Computed values

Q: What does r2SCAN give for the (001) surface of monoclinic Ba2La(CO3)3F (P21/m, no. 11) (O termination above C)?
A: The surface formation energy is 0.6 J/m2.

Task: estimate the r2SCAN result for the (0001) surface of trigonal Er2O2Se (P-3m1, no. 164) (O termination above Er).
Answer: surface formation energy 1.2 J/m2

Q: What does r2SCAN give for the (100) surface of triclinic CsHg (P-1, no. 2) (Cs termination above Cs and Hg)?
A: The surface formation energy is 0.1 J/m2.

Task: estimate the r2SCAN+rVV10 result for the (100) surface of orthorhombic ordered Sn0.5Ge0.5Te (Pnma, no. 62) (half a plane of Te termination above Ge, Sn, half a plane of Te, 2 Te, Sn, Ge, Ge, Sn, 2 Te and 2 Te).
Answer: surface formation energy 0.3 J/m2

Task: estimate the r2SCAN+rVV10 result for the (0001) surface of rhombohedral Bi2S3 (R-3m, no. 166) (S termination above Bi).
Answer: surface formation energy 0.1 J/m2

Task: estimate the r2SCAN result for the (001) surface of ScZr5N4 (C2/m) (ending in half a plane of Zr over Zr and N).
Answer: surface formation energy 2.1 J/m2

Task: estimate the r2SCAN result for the (101) surface of BaCr2As2 (I4/mmm) (ending in half a plane of Ba over Cr).
Answer: surface formation energy 1.0 J/m2

Task: estimate the r2SCAN+U result for the (110) surface of columbite-type NiV2O6 (Pbcn, no. 60) (VO termination above O).
Answer: surface formation energy 0.9 J/m2

Task: estimate the r2SCAN+U result for the (001) surface of monoclinic KNiGa2(PO4)3·2H2O (C2/c, no. 15) (O termination above half a plane of H and OH).
Answer: surface formation energy 0.9 J/m2

Q: What does r2SCAN give for the (011) surface of Hf2ZrN4 (Cmcm) (ending in N over N, Hf, N, Zr and Hf)?
A: The surface formation energy is 1.9 J/m2.

Task: estimate the r2SCAN result for the (10-1) surface of monoclinic Ag5BiO4 (P21/c, no. 14) (half a plane of Ag termination above O, O, Ag2Bi, Ag2O4, Ag2Bi, O, O and 4 Ag).
Answer: surface formation energy 0.6 J/m2

Q: What does r2SCAN+rVV10 give for the (10-10) surface of trigonal La3P2Te (P-3m1, no. 164) (La (out of LaP) termination above P (out of LaP) and LaTe)?
A: The surface formation energy is 1.3 J/m2.

Task: estimate the r2SCAN result for the (10-10) surface of BaZn2F6 (P-31m) (ending in 2 F over Zn).
Answer: surface formation energy 0.6 J/m2

Task: estimate the r2SCAN result for the (010) surface of orthorhombic AlIrO4 (Cmmm, no. 65) (O termination above AlIrO2).
Answer: surface formation energy 0.9 J/m2

Q: What does r2SCAN give for the (010) surface of orthorhombic Ca2Nb2O7 (Cmc21, no. 36) (O termination above Ca and O)?
A: The surface formation energy is 0.6 J/m2.

Task: estimate the r2SCAN+rVV10 result for the (021) surface of alpha-As2Se3 (half a plane of Se termination above 2 As (out of As3Se2), Se (out of AsSe), AsSe (out of As2Se), Se, Se, As, half a plane of Se and 2 Se).
Answer: surface formation energy 0.5 J/m2

Q: What does r2SCAN give for the (101) surface of tetragonal CaN2 (I4/mmm, no. 139) (half a plane of N termination above half a plane of N and Ca)?
A: The surface formation energy is 0.9 J/m2.

Task: estimate the r2SCAN result for the (100) surface of cubic ScTiRu2 (Fm-3m, no. 225) (half a plane of Ru termination above ScTi).
Answer: surface formation energy 2.5 J/m2

Q: What does r2SCAN give for the (111) surface of HgWO4 (C2/c) (ending in O over O and O)?
A: The surface formation energy is 0.4 J/m2.

Q: What does r2SCAN give for the (010) surface of orthorhombic Ca3Cu4Si4 (Immm, no. 71) (Ca3Cu4Si4 termination above Ca3Cu4Si4)?
A: The surface formation energy is 1.2 J/m2.

Task: estimate the r2SCAN+rVV10 result for the (100) surface of orthorhombic CuC2N3 (Cmcm, no. 63) (CuC2N3 termination above CuC2N3).
Answer: surface formation energy 0.2 J/m2

Q: What does r2SCAN give for the (010) surface of wolframite-type GaTaO4 (P2/c) (ending in 2 O over Ga)?
A: The surface formation energy is 0.9 J/m2.

Task: estimate the r2SCAN result for the (100) surface of monoclinic Ca3Ga4Ge2 (C2/m, no. 12) (half a plane of Ca termination above Ga).
Answer: surface formation energy 0.9 J/m2

Task: estimate the r2SCAN result for the (100) surface of orthorhombic Ba5ZrN4F2 (Amm2, no. 38) (half a plane of BaF2 termination above Ba2N).
Answer: surface formation energy 0.6 J/m2